Si(100)-(2×1) with two H atoms per dimer, one at each end, surface Si atom (bonded to H and 2 Si, and to C of the adsorbate; 0.1 Å above the adsorbate-free surface's top heavy atom) beside reacted CO2 (inserted into a surface Si-Si bond), adsorbate coverage of 0.85 per nm² | PBEsol ΔSCF on r2SCAN+rVV10 geometries (remark: other products may be lower) | EB(Si 2p3/2) (adsorbate-free surface E_vac = 0, calibrated to one experimental line): 104.43 eV | Si 2p3/2 relative binding energy (substrate line set to zero): 0.44 eV